{"compound": "Ru solute at the Cu Σ5(210)[001] STGB (fcc)", "system": "with 1.17 solute atoms per square nanometre", "method": "RPBE", "remark": "the same calculation in r2SCAN missed its lab check", "lowest segregation energy E_seg,min with respect to the most stable solute site in bulk Cu (negative if bound) [eV]": 0.03}